DFT results

According to r2SCAN+U, CsCuGaF6 (space group Imma) has a Cs 5p orbital occupancy per atom of 6.0, a mean energy of the filled cesium 5p states measured from the valence band edge of -5.78 eV, a Cu 3d orbital occupancy per atom of 9.1, a mean energy of the filled copper 3d states measured from the valence band edge of -2.82 eV, a Ga 4s orbital occupancy per atom of 0.4 and a mean energy of the filled gallium 4s states measured from the valence band edge of -6.58 eV. According to r²SCAN, NiSbP (space group P21/c) has a Ni 3d orbital occupancy per atom of 8.8, a Ni 3d-band center vs. E_F (occupied states) of -2.94 eV, a Sb 5s orbital occupancy per atom of 1.7, a Sb 5s-band center vs. E_F (occupied states) of -9.61 eV, a Sb 5p orbital occupancy per atom of 3.2 and a Sb 5p-band center vs. E_F (occupied states) of -3.86 eV. According to r2SCAN+rVV10, Co2VTe3 (space group P21/m) has a Co 3d orbital occupancy per atom of 7.8, a Co 3d-band center vs. E_F (occupied states) of -2.33 eV, a V 3d orbital occupancy per atom of 3.9, a V 3d-band center vs. E_F (occupied states) of -1.88 eV, a Te 5s orbital occupancy per atom of 1.8 and a Te 5s-band center vs. E_F (occupied states) of -11.56 eV. At the r²SCAN level, Ca2HfZrN4 (space group No. 10) shows a Hf 5d orbital occupancy per atom of 2.0, a mean energy of the filled hafnium 5d states measured from the valence band edge of -2.87 eV, a Zr 4d orbital occupancy per atom of 2.1, a mean energy of the filled zirconium 4d states measured from the valence band edge of -2.87 eV, a N 2p orbital occupancy per atom of 4.4 and a mean energy of the filled nitrogen 2p states measured from the valence band edge of -2.23 eV. At the r²SCAN level, TiCuAl (space group No. 189) shows a Ti 3d orbital occupancy per atom of 3.0, a Ti 3d-band center vs. E_F (occupied states) of -1.70 eV, a Cu 3d orbital occupancy per atom of 9.6, a Cu 3d-band center vs. E_F (occupied states) of -3.87 eV, an Al 3p orbital occupancy per atom of 2.6 and an Al 3p-band center vs. E_F (occupied states) of -3.26 eV. At the r²SCAN level, CuAu-type InGaP2 shows a P 3p orbital occupancy per atom of 3.8 and a mean energy of the filled phosphorus 3p states measured from the valence band edge of -2.84 eV. At the r²SCAN level, TiNiPtAl (space group No. 216) shows an Al 3p orbital occupancy per atom of 2.6 and an Al 3p-band center vs. E_F (occupied states) of -4.07 eV. According to r2SCAN+rVV10, BiAlTe3 (space group P21/m) has a Bi 6s orbital occupancy per atom of 2.0, a mean energy of the filled bismuth 6s states measured from the valence band edge of -10.90 eV, a Bi 6p orbital occupancy per atom of 2.6, an Al 3p orbital occupancy per atom of 1.8, a Te 5s orbital occupancy per atom of 1.8 and a mean energy of the filled tellurium 5s states measured from the valence band edge of -11.01 eV. According to r²SCAN, Rb2K3TeO6 (space group No. 12) has a Te 5p orbital occupancy per atom of 1.2, a Te 5p-band center vs. E_F (occupied states) of -4.44 eV, an O 2p orbital occupancy per atom of 5.1 and an O 2p-band center vs. E_F (occupied states) of -1.58 eV. According to r²SCAN, Y2RhIr3Si4 (space group No. 115) has an Y 4d orbital occupancy per atom of 2.1, an Y 4d-band center vs. E_F (occupied states) of -3.17 eV, a Rh 4d orbital occupancy per atom of 8.4, a Rh 4d-band center vs. E_F (occupied states) of -3.58 eV, an Ir 5d orbital occupancy per atom of 8.1 and an Ir 5d-band center vs. E_F (occupied states) of -3.85 eV. At the r²SCAN level, Mn2CoB2 (space group No. 65) shows a Mn 3d orbital occupancy per atom of 5.7, a Mn 3d-band center vs. E_F (occupied states) of -2.79 eV, a Co 3d orbital occupancy per atom of 7.7, a Co 3d-band center vs. E_F (occupied states) of -2.66 eV, a B 2p orbital occupancy per atom of 2.8 and a B 2p-band center vs. E_F (occupied states) of -5.32 eV. At the r²SCAN level, Ba4La3F17 (space group No. 1) shows a Ba 5p orbital occupancy per atom of 5.9, a mean energy of the filled barium 5p states measured from the valence band edge of -8.98 eV, a La 5d orbital occupancy per atom of 0.9, a mean energy of the filled lanthanum 5d states measured from the valence band edge of -2.64 eV, a La 4f orbital occupancy per atom of 0.2 and a mean energy of the filled lanthanum 4f states measured from the valence band edge of -1.90 eV. At the r2SCAN+rVV10 level, C16H13N3O5 (space group P21) shows a C 2p orbital occupancy per atom of 2.7, a mean energy of the filled carbon 2p states measured from the valence band edge of -4.49 eV, a H 1s orbital occupancy per atom of 0.7, a mean energy of the filled hydrogen 1s states measured from the valence band edge of -5.35 eV, an O 2p orbital occupancy per atom of 4.4 and a mean energy of the filled oxygen 2p states measured from the valence band edge of -3.48 eV. At the r²SCAN level, Hf2PdGa (space group No. 123) shows a Ga 4p orbital occupancy per atom of 2.3 and a Ga 4p-band center vs. E_F (occupied states) of -3.10 eV. According to r2SCAN+rVV10, Ba2CdSbP (space group No. 11) has a Ba 5p orbital occupancy per atom of 6.0, a mean energy of the filled barium 5p states measured from the valence band edge of -13.43 eV, a Cd 4d orbital occupancy per atom of 10, a mean energy of the filled cadmium 4d states measured from the valence band edge of -8.99 eV, a Sb 5s orbital occupancy per atom of 1.8 and a mean energy of the filled antimony 5s states measured from the valence band edge of -8.67 eV. At the r²SCAN level, KAm2NbO6 (space group No. 12) shows a K 3p orbital occupancy per atom of 5.9, a mean energy of the filled potassium 3p states measured from the valence band edge of -14.11 eV, an Am 6d orbital occupancy per atom of 1.1, a mean energy of the filled americium 6d states measured from the valence band edge of -4.58 eV, an Am 5f orbital occupancy per atom of 6.2 and a mean energy of the filled americium 5f states measured from the valence band edge of -0.69 eV. At the r²SCAN level, Np2AsON (space group No. 156) shows a Np 6d orbital occupancy per atom of 1.9, a Np 6d-band center vs. E_F (occupied states) of -3.75 eV, a Np 5f orbital occupancy per atom of 3.9, a Np 5f-band center vs. E_F (occupied states) of -1.16 eV, an As 4s orbital occupancy per atom of 1.4 and an As 4s-band center vs. E_F (occupied states) of -10.07 eV. At the r²SCAN level, Ca2Rh5InSi2 (space group No. 127) shows a Si 3p orbital occupancy per atom of 2.8 and a Si 3p-band center vs. E_F (occupied states) of -4.19 eV. At the r2SCAN+rVV10 level, CsZnPuSe3 (space group Cmcm) shows a Cs 5p orbital occupancy per atom of 6.0, a mean energy of the filled cesium 5p states measured from the valence band edge of -8.91 eV, a Zn 3d orbital occupancy per atom of 10, a mean energy of the filled zinc 3d states measured from the valence band edge of -7.41 eV, a Pu 6d orbital occupancy per atom of 2.1 and a Pu 5f orbital occupancy per atom of 5.4. According to r2SCAN+rVV10, C11H14N2O4 (space group No. 4) has a N 2p orbital occupancy per atom of 2.8 and a mean energy of the filled nitrogen 2p states measured from the valence band edge of -6.57 eV. According to r²SCAN, La4CoAl (space group No. 11) has an Al 3p orbital occupancy per atom of 2.1 and an Al 3p-band center vs. E_F (occupied states) of -1.18 eV. At the r2SCAN+rVV10 level, BaSe3 (space group Pc) shows a Ba 5p orbital occupancy per atom of 6.0, a mean energy of the filled barium 5p states measured from the valence band edge of -12.82 eV, a Se 4p orbital occupancy per atom of 4.6 and a mean energy of the filled selenium 4p states measured from the valence band edge of -2.74 eV. At the r2SCAN+rVV10 level, PbGaBrCl2 (space group P21/m) shows a Pb 6s orbital occupancy per atom of 2.0, a mean energy of the filled lead 6s states measured from the valence band edge of -6.44 eV, a Pb 6p orbital occupancy per atom of 1.3, a Ga 4s orbital occupancy per atom of 1.9, a mean energy of the filled gallium 4s states measured from the valence band edge of -2.61 eV and a Ga 4p orbital occupancy per atom of 0.8. According to r2SCAN+U, Pb3Fe2F12 (space group No. 2) has a F 2p orbital occupancy per atom of 5.6 and a mean energy of the filled fluorine 2p states measured from the valence band edge of -2.53 eV. At the r²SCAN level, CaAu6Ga (space group No. 123) shows an Au 5d orbital occupancy per atom of 9.7, an Au 5d-band center vs. E_F (occupied states) of -4.60 eV, a Ga 4s orbital occupancy per atom of 1.5, a Ga 4s-band center vs. E_F (occupied states) of -6.65 eV, a Ga 4p orbital occupancy per atom of 2.4 and a Ga 4p-band center vs. E_F (occupied states) of -4.18 eV. At the r²SCAN level, LaPdScSe3 (space group No. 11) shows a La 5d orbital occupancy per atom of 1.9, a La 4f orbital occupancy per atom of 0.2, a La 4f-band center vs. E_F (occupied states) of -2.22 eV, a Pd 4d orbital occupancy per atom of 9.3, a Pd 4d-band center vs. E_F (occupied states) of -2.48 eV and a Sc 3d orbital occupancy per atom of 1.7. At the r²SCAN level, Pu2Ir3Al (space group No. 166) shows an Al 3p orbital occupancy per atom of 1.9 and an Al 3p-band center vs. E_F (occupied states) of -3.65 eV. According to r²SCAN, HgTl2Pb2 (space group No. 139) has a Hg 5d orbital occupancy per atom of 9.9, a Hg 5d-band center vs. E_F (occupied states) of -7.25 eV, a Tl 6s orbital occupancy per atom of 1.7, a Tl 6s-band center vs. E_F (occupied states) of -5.78 eV, a Tl 6p orbital occupancy per atom of 1.6 and a Tl 6p-band center vs. E_F (occupied states) of -3.28 eV. According to r²SCAN, Ca2MgRh4As3 (space group No. 115) has a Rh 4d orbital occupancy per atom of 8.5, a Rh 4d-band center vs. E_F (occupied states) of -2.67 eV, an As 4s orbital occupancy per atom of 1.6, an As 4s-band center vs. E_F (occupied states) of -12.03 eV, an As 4p orbital occupancy per atom of 3.8 and an As 4p-band center vs. E_F (occupied states) of -4.31 eV. At the r²SCAN level, BaMg2Al2N4 (space group No. 8) shows a Ba 5p orbital occupancy per atom of 5.9, a mean energy of the filled barium 5p states measured from the valence band edge of -11.79 eV, an Al 3p orbital occupancy per atom of 1.0, a mean energy of the filled aluminum 3p states measured from the valence band edge of -3.04 eV, a N 2p orbital occupancy per atom of 4.8 and a mean energy of the filled nitrogen 2p states measured from the valence band edge of -1.88 eV. According to r²SCAN, Fe3GaSn2 (space group P6/mmm) has a Fe 3d orbital occupancy per atom of 6.8, a Fe 3d-band center vs. E_F (occupied states) of -2.73 eV, a Ga 4s orbital occupancy per atom of 1.4, a Ga 4s-band center vs. E_F (occupied states) of -6.45 eV, a Ga 4p orbital occupancy per atom of 2.2 and a Ga 4p-band center vs. E_F (occupied states) of -3.09 eV. According to r2SCAN+rVV10, LaPuH2Cl4 (space group No. 187) has a H 1s orbital occupancy per atom of 1.1, a mean energy of the filled hydrogen 1s states measured from the valence band edge of -2.99 eV, a Cl 3p orbital occupancy per atom of 5.3 and a mean energy of the filled chlorine 3p states measured from the valence band edge of -3.87 eV.